DFT results

At the PBE0-D3(BJ)//ωB97X-D3(BJ) level, the gas-phase dissociative ionization e⁻ + FeI(CO)4 → FeI(CO)3 + CO⁺ + 2 e⁻ (remark: not checked against measurements; a ground state's spin is unsure) shows a thermochemical threshold energy at 0 K of 15.13 eV. According to ωB97M-V//ωB97X-D3(BJ), the gas-phase dissociative electron attachment e⁻ + W(NtBu)2(NMe2)2 → W(NtBu)(NMe2)2⁻ + NtBu (remark: not checked against measurements) has a thermochemical threshold energy at 0 K of 5.02 eV. According to CCSD(T)//ωB97X-D3(BJ), the ReO + F⁻ channel of DEA to gaseous ReOF (remark: not checked against measurements; some of this molecule's thresholds have a large triples correction; a ground state's spin is unsure; lacks the spin-orbit correction) has a thermochemical threshold energy at 0 K of 2.46 eV. According to r2SCAN-D4//ωB97X-D3(BJ), the gas-phase DI channel e⁻ + TaF$_5$(C$_2$H$_4$) → 2e⁻ + TaF$_4$(C$_2$H$_4$)⁺ + F (remark: not checked against measurements) has a thermochemical threshold energy at 0 K of 12.98 eV. According to ωB97M-V//ωB97X-D3(BJ), the AlF + F⁻ channel of DEA to gaseous AlF$_2$ (remark: not checked against measurements) has a thermochemical threshold energy at 0 K of 0.97 eV. According to r2SCAN-D4//ωB97X-D3(BJ), the gas-phase dissociative electron attachment e⁻ + ZrCl4(NHMe2) → ZrCl4⁻ + HNMe2 (remark: not checked against measurements) has a thermochemical threshold energy at 0 K of -0.48 eV. According to r2SCAN-D4//ωB97X-D3(BJ), the gas-phase ion-pair formation e⁻ + Rh(dmae)2 → Rh(dmae)⁻ + dmae⁺ (rearranged) + e⁻ (dmae: 2-dimethylaminoethoxo) (remark: not checked against measurements; a ground state's spin is unsure) has a thermochemical threshold energy at 0 K of 9.44 eV. At the r2SCAN-D4//ωB97X-D3(BJ) level, the gas-phase dissociative electron attachment e⁻ + Nb(NtBu)Cl2 → NbCl2⁻ + NtBu (remark: not checked against measurements; a ground state's spin is unsure) shows a thermochemical threshold energy at 0 K of 4.36 eV. According to PBE0-D3(BJ)//ωB97X-D3(BJ), the gas-phase dissociative ionization e⁻ + GaCl(NMe2) → GaCl + NMe2⁺ + 2 e⁻ (remark: not checked against measurements; a ground state's spin is unsure; the ion is taken intact, though it has a lower isomer) has a thermochemical threshold energy at 0 K of 9.50 eV. According to r2SCAN-D4//ωB97X-D3(BJ), the gas-phase dissociative ionization e⁻ + ZrCl4(thf) → ZrCl3(thf) + Cl⁺ + 2 e⁻ (thf: tetrahydrofuran) (remark: not checked against measurements) has a thermochemical threshold energy at 0 K of 17.83 eV. At the r2SCAN-D4//ωB97X-D3(BJ) level, the gas-phase dissociative ionization e⁻ + tBuI → CH3CICH3 + CH3⁺ + 2 e⁻ (parent molecule: tert-butyl iodide) shows a thermochemical threshold energy at 0 K of 13.43 eV. At the B2GP-PLYP-D3(BJ)//ωB97X-D3(BJ) level, the gas-phase dissociative ionization e⁻ + SnCl4(PMe3) → SnCl3(PMe3)⁺ + Cl + 2 e⁻ (remark: not checked against measurements) shows a thermochemical threshold energy at 0 K of 9.56 eV. According to B2GP-PLYP-D3(BJ)//ωB97X-D3(BJ), the H⁺ + S + 2e⁻ channel in the electron ionization of gas-phase SH (remark: not checked against measurements) has a thermochemical threshold energy at 0 K of 17.11 eV. According to PBE0-D3(BJ)//ωB97X-D3(BJ), the gas-phase dissociative electron attachment e⁻ + InMe2(O2CH) → InMe2⁻ + O2CH (remark: not checked against measurements) has a thermochemical threshold energy at 0 K of 3.31 eV. According to CCSD(T)//ωB97X-D3(BJ), the gas-phase dissociative ionization e⁻ + CoI(CO) → CoI⁺ + CO + 2 e⁻ (remark: not checked against measurements) has a thermochemical threshold energy at 0 K of 10.14 eV. According to r2SCAN-D4//ωB97X-D3(BJ), the reaction As(OH)$_2$(g) + e⁻ → As(OH)⁻(g) + OH(g) (remark: not checked against measurements) has a thermochemical threshold energy at 0 K of 2.72 eV. According to CCSD(T)//ωB97X-D3(BJ), the gas-phase ion-pair formation e⁻ + BMe(NEtMe) → B(NEtMe)⁺ + CH3⁻ + e⁻ (remark: not checked against measurements) has a thermochemical threshold energy at 0 K of 10.90 eV. According to B2GP-PLYP-D3(BJ)//ωB97X-D3(BJ), the gas-phase dissociative ionization e⁻ + BMe3(NH3) → BMe2(NH3) + CH3⁺ + 2 e⁻ (remark: not checked against measurements) has a thermochemical threshold energy at 0 K of 13.83 eV. According to PBE0-D3(BJ)//ωB97X-D3(BJ), Fe⁺ production in the gas phase through e⁻ + FeF → Fe⁺ + F + 2e⁻ (remark: not checked against measurements; a ground state's spin is unsure) has a thermochemical threshold energy at 0 K of 12.42 eV. According to ωB97M-V//ωB97X-D3(BJ), the gas-phase ion-pair formation e⁻ + GeMe2(OMe) → GeMe(OMe)⁺ + CH3⁻ + e⁻ (remark: not checked against measurements) has a thermochemical threshold energy at 0 K of 9.68 eV. According to r2SCAN-D4//ωB97X-D3(BJ), the gas-phase dissociative ionization e⁻ + AuMe3(PMe3) → AuMe2(PMe3) + CH3⁺ + 2 e⁻ (remark: not checked against measurements) has a thermochemical threshold energy at 0 K of 12.42 eV. According to CCSD(T)//ωB97X-D3(BJ), the gas-phase electron-impact dissociative ionization C$_2$F$_3$Cl + e⁻ → CF$_2$⁺ + CFCl + 2e⁻ (parent molecule: chlorotrifluoroethylene) has a thermochemical threshold energy at 0 K of 14.85 eV. According to r2SCAN-D4//ωB97X-D3(BJ), the gas-phase dissociative ionization e⁻ + WF5(SMe) → WF5 + SMe⁺ + 2 e⁻ (remark: not checked against measurements) has a thermochemical threshold energy at 0 K of 11.73 eV. According to r2SCAN-D4//ωB97X-D3(BJ), the gas-phase ion-pair formation e⁻ + InBr3(thf) → InBr3⁻ + THF⁺ + e⁻ (thf: tetrahydrofuran) (remark: not checked against measurements) has a thermochemical threshold energy at 0 K of 7.47 eV.